First-principles data

Calculations on wurtzite aluminium antimonide (-1% biaxial strain in the (10-10) plane) with PET-OMat-S (machine-learned potential) yield an E_strain of 1.842 meV per atom and a half-trace of the in-plane stress tensor (compression negative) of -0.999 GPa. With PET-OMAD-S (machine-learned potential), we obtain for Ge7Si3 in R3m (-3% uniaxial strain along [11-20]) an E_strain of 7.429 meV per atom and an axial stress under uniaxial loading (tensile positive) of -3.668 GPa. With SevenNet-l3i5 (machine-learned potential), we obtain for Al₂SnO₅ in P1̄ (+1.6% biaxial strain in the (001) plane) an E_strain of 3.604 meV per atom and a half-trace of the in-plane stress tensor (compression negative) of 3.238 GPa. With PBEsol, we obtain for AlNO₄ in P3₁21 (+4.5% shear strain between [0001] and [1-100]) an E_strain of 2.479 meV per atom and a shear stress σs of 1.778 GPa. With PET-OMat-S (machine-learned potential), we obtain for Mn₃Co₃Pt₂ in P4̄m2 (+1% uniaxial strain along [001]) an E_strain of 0.678 meV per atom and an axial stress under uniaxial loading (tensile positive) of 1.630 GPa. Calculations on FePdSi₄ in R3̄m (-2.25% biaxial strain in the (0001) plane) with PET-OMAD-S (machine-learned potential) yield an E_strain of 9.035 meV per atom and a half-trace of the in-plane stress tensor (compression negative) of -5.057 GPa. With PET-OMat-S (machine-learned potential), we obtain for InGa₃Al₂N₆ in Cm (+3% biaxial strain in the (001) plane) an E_strain of 20.19 meV per atom and a half-trace of the in-plane stress tensor (compression negative) of 8.646 GPa. Calculations on AlNbN₂Br₂ in Pm (+0.5% biaxial strain in the (100) plane) with PBE+D3(BJ) yield an E_strain of 0.682 meV per atom and a half-trace of the in-plane stress tensor (compression negative) of 1.419 GPa.